Calculated properties

## Sc5SbSe4 (space group Immm)
r2SCAN+rVV10 results
net magnetic moment: 0.00 μB/atom

## HfNbC2 (space group R-3m), (10-14) facet, sites: 1
RPA, on RPBE's structures results
adsorption energy of H in the RPA: 0.04 eV

## CaNi7Al16O32 (space group Cm)
r2SCAN+U results
shear modulus: 53 GPa
Young's modulus: 147 GPa

## L12 Cu3Au (space group Pm-3m)
DFT-r2SCAN results
density: 12.38 g/cm³
energy above competing phases: -11 meV/atom
cohesive energy: 3.81 eV/atom
states at Fermi level: 0.26 per eV per atom

## AuPO4 (space group C2/c)
r2SCAN+rVV10 results
formation energy: -1.45 eV/atom

## Ti4NiC2 (space group I4/mmm), (114) surface
DFT-r2SCAN results
work function: 3.34 eV

## Ba6PtTi5O18 (space group P3m1), (10-10) facet, atoms: as cut
r2SCAN+rVV10 results
semilocal ionisation energy: 4.23 eV
semilocal electron affinity: 1.96 eV

## ZnAlPSe (space group R3m)
DFT-r2SCAN results
shear modulus: 41 GPa
Young's modulus: 104 GPa

## Al2Si2O7 (space group C2/c)
r2SCAN+rVV10 results
density: 3.22 g/cm³
energy above competing phases: 13 meV/atom
cohesive energy: 6.55 eV/atom
lab value: Al2Si2O7 (metakaolinite): density 2.6 g/cm³ (298 K)

## Mn2FeGaN (space group C2/m)
DFT-r2SCAN results
net magnetic moment: 0.00 μB/atom

## Sc6Rh2In (space group Immm), (110) facet
DFT-r2SCAN results
surface energy: 1.32 J/m2

## NiIn7V8O32 (space group C2/m)
DFT-HSE06 results
calculated band gap: 2.15 eV

## Ti4Al (space group Imma), (103) facet
DFT-PBEsol results
surface energy: 2.20 J/m2

## coesite (SiO2), interstitial C
r2SCAN, against HSE06's band edges results
defect's donor level, below the conduction-band bottom: 5.10 eV
defect's acceptor level, above the valence-band top: 4.92 eV
defect's deepest level, from the nearer band edge: 2.79 eV

## Ho5AsS4 (space group Immm), (010) facet
DFT-r2SCAN results
work function: 2.39 eV

## AlTi4N3 (space group P63/mmc), (10-10) surface
the study of adsorption in BEEF-vdW (on RPBE's structures) results
spread of the adsorption energy of O over BEEF-vdW's ensemble: 0.37 eV

## Ag2CdZn3Ga2S8 (space group P1), (011) facet
DFT-r2SCAN results
surface energy: 0.37 J/m2

## YMn2B6 (space group Immm)
DFT-r2SCAN results
formation energy: -0.57 eV/atom

## PrB2O4Cl (space group P-1)
DFT-HSE06 results
density: 4.08 g/cm³
energy above competing phases: 2 meV/atom

## NbMo2Re (space group Immm)
DFT-r2SCAN results
shear modulus: 129 GPa
Young's modulus: 335 GPa

## Be8Si7CAs4P12 (space group P1)
DFT-HSE06 results
calculated band gap: 1.65 eV

## trirutile MgSb2O6, (100) facet
DFT-r2SCAN results
adsorption energy of NH3 on a metal or metalloid ion: -1.74 eV

## Bi2MgTiO6 (space group P21/c)
r2SCAN+rVV10 results
volume: 11.9 Å³/atom

## Mn24SnSi7O32F16 (space group Cm), carriers: electrons
DFT-HSE06 results
remark: without spin-orbit coupling
electron mass in HSE06, in the lightest direction: 0.59 mₑ
electron mass in HSE06, in the heaviest direction: 0.76 mₑ
assured density-of-states mass of the electrons in HSE06: 0.47 mₑ
complexity factor of the electrons in HSE06: 0.6
assured complexity factor of the electrons in HSE06: 0.6
least vertical distance from the electrons' band to the next, near its edge, in HSE06: 1.15 eV

## Zr2AlC MAX phase (space group P63/mmc), dilute Cl impurity
DFT-r2SCAN results
heat of solution of Cl on C's site: -0.94 eV
heat of solution of Cl on C's site at saturation: 2.19 eV
change of volume by one atom of Cl on C's site: 5.2 Å³

## CuAl2-type Mo2B, (001) facet
the study of adsorption in HSE06+D4 (starting from r2SCAN's structures) results
adsorption energy of H by HSE06+D4: -1.21 eV
adsorption energy of N by HSE06+D4: -2.49 eV
adsorption energy of H less that of N by HSE06+D4: 1.28 eV

## double perovskite La2MgTiO6, gap: HSE06, wavelength: 589, thickness: 500
r2SCAN+U with independent particles and HSE06's gap, at long wavelengths results
long-wave refractive index by independent particles: 2.11
long-wave birefringence by independent particles: 0.027

## RaNb2O6 (space group P21/c)
DFT-r2SCAN results
density: 6.52 g/cm³
energy above competing phases: -67 meV/atom
cohesive energy: 6.57 eV/atom

## ZnAlSbTe (space group Pmn21)
the study of doping limits (r2SCAN+rVV10, against HSE06's band edges) results
p-type doping limit above the valence-band top: 0.06 eV
n-type doping limit below the conduction-band bottom: 0.857 eV

## Tl2Mo2TeO9 (space group C2/c)
r2SCAN+rVV10 results
bulk modulus: 37 GPa

## Si2N3H (space group Cmc21)
r2SCAN+rVV10 results
density: 2.78 g/cm³
energy above competing phases: -15 meV/atom
cohesive energy: 5.52 eV/atom

## YB12 (space group Fm-3m), (100) facet
DFT-r2SCAN results
surface energy: 2.72 J/m2